DFT results

Within MACE-MPA-0 (machine-learned potential), YHF in F-43m is found to have a minimum optical phonon frequency ω_min at the Γ point (imaginary modes negative) of 173.7 1/cm.
TiFe2BaO6 in R3, #146 was studied in rigid-ion Morse (force field), where its minimum optical phonon frequency ω_min at the Γ point (imaginary modes negative) equals 117.9 1/cm.
Within PBE, In2BAsSb2 in P3m1, #156 is found to have a minimum optical phonon frequency ω_min at the Γ point (imaginary modes negative) of 30.79 1/cm.
YScInN3 in P3m1 was studied in r²SCAN+rVV10, where its minimum optical phonon frequency ω_min at the Γ point (imaginary modes negative) equals 108.9 1/cm.
ordered Sn0.5Ge0.25Si0.25 in P3m1, #156 was studied in PBE, where its minimum optical phonon frequency ω_min at the Γ point (imaginary modes negative) equals 43.20 1/cm.
A sheet of indium monotelluride was studied in LDA, where its minimum optical phonon frequency ω_min at the Γ point (imaginary modes negative) equals 32.51 1/cm.
Within MACE-MPA-0 (machine-learned potential), NbPb2ScO6 in Amm2, #38 is found to have a minimum optical phonon frequency ω_min at the Γ point (imaginary modes negative) of 42.48 1/cm.
Within PET-OMat-S (machine-learned potential), gallium(III) arsenide in P6_3/mmc, #194 (using the AlAs cell parameters) is found to have a minimum optical phonon frequency ω_min at the Γ point (imaginary modes negative) of 96.92 1/cm.
Within PET-OMat-S (machine-learned potential), ordered NbW0.5Mo0.5O4 in C2/m, #12 (remark: doubtful: it relaxed to a cell whose proportions differ from the given one's by over 8%) is found to have a minimum optical phonon frequency ω_min at the Γ point (imaginary modes negative) of -109.5 1/cm.
Within LAK, aluminum arsenide (under biaxial strain of -1% in the (001) plane) is found to have a minimum optical phonon frequency ω_min at the Γ point (imaginary modes negative) of 366.7 1/cm.
Within MACE-MPA-0 (machine-learned potential), Ga6Ir6Mg in P6/mmm, #191 is found to have a minimum optical phonon frequency ω_min at the Γ point (imaginary modes negative) of -79.18 1/cm.
Within PET-OMAD-S (machine-learned potential), Nb2Ta2TiN5 in I4/mmm, #139 is found to have a minimum optical phonon frequency ω_min at the Γ point (imaginary modes negative) of 80.69 1/cm.